According to r2SCAN+rVV10, C20H24Cd2Cl4N2O4 (#2) has a K/μ of 2.12, a longitudinal speed of sound of 3.11 km s⁻¹, a shear wave velocity of 1.68 km s⁻¹, an average sound speed v_avg of 1.87 km s⁻¹, a Debye characteristic temperature of 252 K and a κ_min of 0.74 W m⁻¹ K⁻¹.